According to r²SCAN+rVV10, a free-standing (100) film of 8 cation layers cut from anatase (I41/amd) TiO2 (2×1 cell, with 4 NH3 taken up on each face per 72 Å² cell) (remark: not checked against measurements; these methods wrongly put other TiO2 phases below rutile) has an energy relative to the bulk rutile (P42/mnm) phase and free NH3 at 0 K of 47.1 meV per cation and an energy of the crystal that it was cut from relative to the bulk rutile (P42/mnm) phase of -4.3 meV per cation.